DFT results

Within r²SCAN, CuPt3La2Ge4 (space group P-4m2, no. 115) is found to have a number of 5d electrons per lanthanum atom in filled states of 2.2, a normalized first moment of the occupied La 5d projected density of states about E_F of -2.73 eV, a number of 4f electrons per lanthanum atom in filled states of 0.2, a normalized first moment of the occupied La 4f projected density of states about E_F of -2.02 eV, a number of 5d electrons per platinum atom in filled states of 8.9 and a normalized first moment of the occupied Pt 5d projected density of states about E_F of -3.94 eV.